Computed values

We ran r2SCAN with independent particles and HSE06's gap, where absorption reaches 1 per μm on TeSe (space group P1) and found that its photon energy at which the absorption coefficient reaches 1 μm⁻¹ is 0.79 eV.

When orthorhombic HfCaO$_3$ is calculated with r2SCAN with independent particles and HSE06's gap, where absorption reaches 1 per μm, the photon energy at which the absorption coefficient reaches 1 μm⁻¹ is 6.28 eV.

We ran r2SCAN with independent particles and HSEsol's gap, where absorption reaches 1 per μm on Cd3ZnTe4 (space group P-43m) (gap: own, wavelength: 589, thickness: 500) and found that its photon energy at which the absorption coefficient reaches 1 μm⁻¹ is 1.67 eV.

When CaFe3Ti4O12 (space group Im-3) is calculated with r2SCAN+U with independent particles and r2SCAN+U's gap, where absorption reaches 1 per μm (remark: 0.38 eV above the gap), the photon energy at which the absorption coefficient reaches 1 μm⁻¹ is 1.92 eV.

We ran r2SCAN with independent particles and r2SCANh's gap, where absorption reaches 1 per μm on Cu2SiTe3 (space group Cc) (gap: own, wavelength: 589, thickness: 500) (remark: by direct transitions alone, 0.14 eV above the indirect gap) and found that its photon energy at which the absorption coefficient reaches 1 μm⁻¹ is 1.08 eV.

We ran r2SCAN+U+rVV10 with independent particles and r2SCAN+U+rVV10's gap, where absorption reaches 1 per μm on MoLi$_2$Br$_6$ (space group R$\bar{3}$) (remark: by direct transitions alone, 0.25 eV above the indirect gap) and found that its photon energy at which the absorption coefficient reaches 1 μm⁻¹ is 0.78 eV.

We ran r2SCAN with independent particles and HSE06's gap, where absorption reaches 1 per μm on zincospiroffite (Zn$_2$Te$_3$O$_8$) (gap: HSE06, wavelength: 589, thickness: 500) and found that its photon energy at which the absorption coefficient reaches 1 μm⁻¹ is 4.83 eV.

We ran r2SCAN+U with independent particles and HSE06's gap, where absorption reaches 1 per μm on delafossite FeCuO$_2$ (space group R$\bar{3}$m) (gap: HSE06, wavelength: 589, thickness: 100) (remark: by direct transitions alone, 0.19 eV above the indirect gap) and found that its photon energy at which the absorption coefficient reaches 1 μm⁻¹ is 1.96 eV.

When SnCdCu$_2$Se$_2$S$_2$ (space group C2) is calculated with r2SCAN with independent particles and HSE06's gap, where absorption reaches 1 per μm, the photon energy at which the absorption coefficient reaches 1 μm⁻¹ is 0.96 eV.

We ran r2SCAN with independent particles and HSE06's gap, where absorption reaches 1 per μm on 6H-MgRbH$_3$ (remark: by direct transitions alone, 1.26 eV above the indirect gap) and found that its photon energy at which the absorption coefficient reaches 1 μm⁻¹ is 4.90 eV.

When melilite-type MgBa$_2$Ge$_2$O$_7$ (gap: HSE06, wavelength: 193, thickness: 500) is calculated with r2SCAN with independent particles and HSE06's gap, where absorption reaches 1 per μm (remark: by direct transitions alone, 0.19 eV above the indirect gap), the photon energy at which the absorption coefficient reaches 1 μm⁻¹ is 5.71 eV.

When ordered MgTe$_{0.75}$S$_{0.25}$ (space group Pmm2) is calculated with r2SCAN+rVV10 with independent particles and HSE06's gap, where absorption reaches 1 per μm (remark: by direct transitions alone, 0.44 eV above the indirect gap), the photon energy at which the absorption coefficient reaches 1 μm⁻¹ is 3.10 eV.

When WAg$_2$O$_4$ (space group Pnnm) (gap: HSE06, wavelength: 589, thickness: 500) is calculated with r2SCAN with independent particles and HSE06's gap, where absorption reaches 1 per μm (remark: 0.49 eV above the gap), the photon energy at which the absorption coefficient reaches 1 μm⁻¹ is 3.82 eV.

We ran r2SCAN with independent particles and HSE06's gap, where absorption reaches 1 per μm on monoclinic double perovskite NbYSr$_2$O$_6$ (remark: by direct transitions alone, 0.20 eV above the indirect gap) and found that its photon energy at which the absorption coefficient reaches 1 μm⁻¹ is 5.09 eV.

We ran r2SCAN with independent particles and HSE06's gap, where absorption reaches 1 per μm on NaAs (space group P212121) (remark: by direct transitions alone, 0.09 eV above the indirect gap) and found that its photon energy at which the absorption coefficient reaches 1 μm⁻¹ is 1.23 eV.

When KSbB$_2$O$_6$ (space group Cc) (gap: HSE06, wavelength: 589, thickness: 500) is calculated with r2SCAN with independent particles and HSE06's gap, where absorption reaches 1 per μm (remark: by direct transitions alone, 0.57 eV above the indirect gap), the photon energy at which the absorption coefficient reaches 1 μm⁻¹ is 5.59 eV.

When GaY$_3$O$_6$ (space group Cmc2$_1$) is calculated with r2SCAN with independent particles and HSE06's gap, where absorption reaches 1 per μm (remark: by direct transitions alone, 0.25 eV above the indirect gap), the photon energy at which the absorption coefficient reaches 1 μm⁻¹ is 5.70 eV.

When VDy$_2$O$_5$ (space group P2$_1$/c) is calculated with r2SCAN+U with independent particles and r2SCAN+U's gap, where absorption reaches 1 per μm, the photon energy at which the absorption coefficient reaches 1 μm⁻¹ is 1.60 eV.

We ran r2SCAN with independent particles and HSE06's gap, where absorption reaches 1 per μm on Al$_2$ZnO$_4$ spinel and found that its photon energy at which the absorption coefficient reaches 1 μm⁻¹ is 5.99 eV.

When paraelectric Ti$_4$Bi$_4$SrO$_{15}$ is calculated with r2SCAN with independent particles and HSE06's gap, where absorption reaches 1 per μm (remark: by direct transitions alone, 1.02 eV above the indirect gap), the photon energy at which the absorption coefficient reaches 1 μm⁻¹ is 3.93 eV.

When CdZn2Te3 (space group Cc) (gap: own, wavelength: 589, thickness: 500) is calculated with r2SCAN with independent particles and HSEsol's gap, where absorption reaches 1 per μm, the photon energy at which the absorption coefficient reaches 1 μm⁻¹ is 1.98 eV.

We ran r2SCAN+rVV10 with independent particles and HSE06's gap, where absorption reaches 1 per μm on ordered Cd$_{0.5}$Zn$_{0.5}$GeP$_2$ (space group I$\bar{4}$) (gap: HSE06, wavelength: 589, thickness: 500) (remark: by direct transitions alone, 0.18 eV above the indirect gap) and found that its photon energy at which the absorption coefficient reaches 1 μm⁻¹ is 2.05 eV.

We ran r2SCAN+rVV10 with independent particles and HSE06's gap, where absorption reaches 1 per μm on AlCaSiH (space group P3m1) (remark: by direct transitions alone, 0.83 eV above the indirect gap) and found that its photon energy at which the absorption coefficient reaches 1 μm⁻¹ is 1.69 eV.

We ran an independent-particle absorption spectrum (r2SCAN, shifted to HSE06's gap) on Ga$_2$Cd$_3$Ge$_3$O$_{12}$ garnet (remark: 0.68 eV above the gap) and found that its photon energy at which the absorption coefficient reaches 1 μm⁻¹ is 4.42 eV.

When MgCu$_2$SiTe$_4$ (space group I$\bar{4}$2m) is calculated with r2SCAN with independent particles and HSE06's gap, where absorption reaches 1 per μm (remark: by direct transitions alone, 0.12 eV above the indirect gap), the photon energy at which the absorption coefficient reaches 1 μm⁻¹ is 1.68 eV.

When WSc$_2$O$_6$ (space group P4$_2$/mnm) is calculated with r2SCAN with independent particles and HSE06's gap, where absorption reaches 1 per μm (remark: 0.46 eV above the gap), the photon energy at which the absorption coefficient reaches 1 μm⁻¹ is 4.41 eV.

When ordered In$_{0.75}$Ga$_{0.25}$Sb (space group I$\bar{4}$2m) is calculated with r2SCAN with independent particles and HSE06's gap, where absorption reaches 1 per μm, the photon energy at which the absorption coefficient reaches 1 μm⁻¹ is 0.77 eV.

We ran r2SCAN with independent particles and HSE06's gap, where absorption reaches 1 per μm on orthorhombic ZnSiN$_2$ (space group Pna2$_1$) (remark: by direct transitions alone, 0.42 eV above the indirect gap) and found that its photon energy at which the absorption coefficient reaches 1 μm⁻¹ is 5.24 eV.

We ran r2SCAN+U with independent particles and r2SCAN+U's gap, where absorption reaches 1 per μm on VMnCuO$_4$ (space group Cmcm) (remark: by direct transitions alone, 0.14 eV above the indirect gap) and found that its photon energy at which the absorption coefficient reaches 1 μm⁻¹ is 1.98 eV.

We ran r2SCAN+U with independent particles and r2SCAN+U's gap, where absorption reaches 1 per μm on CuCaGe$_2$O$_6$ (space group C2/c) (remark: by direct transitions alone, 0.22 eV above the indirect gap) and found that its photon energy at which the absorption coefficient reaches 1 μm⁻¹ is 2.30 eV.

We ran r2SCAN with independent particles and HSE06's gap, where absorption reaches 1 per μm on SnMg$_2$Se$_4$ (space group Pnma) (gap: HSE06, wavelength: 532, thickness: 500) and found that its photon energy at which the absorption coefficient reaches 1 μm⁻¹ is 2.42 eV.

We ran r2SCAN+rVV10 with independent particles and HSE06's gap, where absorption reaches 1 per μm on MnInAlS4 (space group I-4) and found that its photon energy at which the absorption coefficient reaches 1 μm⁻¹ is 3.41 eV.